With RPBE ΔSCF on r2SCAN+rVV10 geometries, we obtain for a surface W atom (bonded to 10 W, and to O of the adsorbate; level with the adsorbate-free surface's top heavy atom; one of 3 alike) beside the adsorbed product of the step MoO2Cl2 → MoOCl2* + O* on bare W(110) (coverage 0.88 per nm²) (remark: its lab check passed, but had no case like this; the product may have lower forms) a core-level W 4f7/2 binding energy (from the Fermi level, calibrated to one measured line) of 31.42 eV and a core-level W 4f7/2 binding-energy shift (relative to the substrate's own line) of 0.03 eV.